{"formula": "Ga7P4AsSb2", "sg": "Cm, monoclinic", "case": "neutral arsenic on the antimony site (site 2 of 2), relative to the pure elements, supercell of 28 atoms", "xc": "SevenNet-l3i5 (machine-learned potential)", "formation enthalpy [eV]": -0.6}
{"formula": "RhNiCu2", "sg": "R-3m, rhombohedral", "case": "(11-20)-oriented surface, 6.4 Å thick film", "xc": "HSE06", "remark": "doubtful", "E_vac − E_F [eV]": 4.4}
{"formula": "InS", "sg": "Pnnm", "case": "Ir substituting for S, 1 in 16", "xc": "PET-OMAD-S (machine-learned potential)", "energy of substitution [eV]": 2.5}
{"formula": "Co6Al5Ge", "sg": "Cmmm, orthorhombic", "xc": "r2SCAN", "average DOS within approximately ±0.4 eV of the Fermi level [states/eV per atom]": 0.405, "spin polarisation near the Fermi level [%]": 47.85, "maximum local spin moment [μ_B]": 0.537}
{"formula": "CsCl-type VRu", "case": "substitutional copper on the vanadium site, doped with 25% copper", "xc": "SCAN+rVV10", "average DOS within approximately ±0.4 eV of the Fermi level [states/eV per atom]": 0.854}
{"formula": "ZrTi6SnSi3", "sg": "R3m, rhombohedral", "xc": "r2SCAN", "average DOS within approximately ±0.4 eV of the Fermi level [states/eV per atom]": 0.832, "ΔE_mix vs. R-3m ZrTi6Sn4 and R-3m ZrTi6Si4 [meV/atom]": -6.828}
{"formula": "ScZr2Co", "case": "(100) thin film, film thickness ~9 Å, plane indexed on the ordered lattice, Ni replacing the outermost Co atoms", "xc": "PBEsol", "average DOS within approximately ±0.2 eV of the Fermi level [states/eV per atom]": 1.345}
{"formula": "Mg2SiO4", "sg": "Cmc21, orthorhombic", "case": "substitutional tellurium on the magnesium site (4-fold site), 1 of 20 replaced", "experiment": "undoped Mg2SiO4 (forsterite, Pnma): band gap 8.7 eV (300 K, normal-incidence specular reflectance)", "xc": "r2SCANh", "calculated largest energy gap near the Fermi level [eV]": 3.718, "calculated HOMO-LUMO gap [eV]": 3.718}
{"formula": "Sb2STe2", "sg": "Cm", "case": "neutral S vacancy (6-fold site), 30-atom cell, from the pure elements", "xc": "PET-OMAD-S+D3(BJ) (machine-learned potential)", "formation enthalpy [eV]": 1.8}
{"formula": "Zr2PtGe2", "sg": "P4/mbm, tetragonal", "case": "neutral zirconium-site vacancy, 30-atom supercell", "xc": "HISS", "remark": "doubtful: the average over energy may be far from the value at the Fermi level itself, and can even change the other way", "average DOS within approximately ±0.4 eV of the Fermi level [states/eV per atom]": 0.313}
{"formula": "Cu2C3S3", "sg": "P-1, triclinic", "xc": "r2SCAN", "lattice parameter along the a axis [Å]": 3.880, "b-axis length [Å]": 8.243, "cell parameter along the c axis [Å]": 8.321}
{"formula": "Co2Pt2Ni3", "sg": "R-3m, rhombohedral", "case": "(11-20)-oriented surface, 5.2 Å thick film", "xc": "r2SCAN", "net spin moment [Bohr magnetons per atom]": 1.0}